Calculated properties

Calculations on an O atom (bonded to 2 Ga and 1 Zn; 3.12 Å from the defect) at an O vacancy (charge 0; the missing O was bonded to 1 In and 2 Ga; nearest metals Ga at 1.6 Å, In at 1.7 Å, Ga at 2.5 Å, Zn at 3.0 Å and Ga at 3.5 Å) in amorphous InGaZnO4 of low density (5.53 g/cm³) with LAK on r²SCAN geometries (remark: such values missed their lab check; a learned potential made the glass) yield a quadrupole coupling C_Q of ¹⁷O of 4.63 MHz.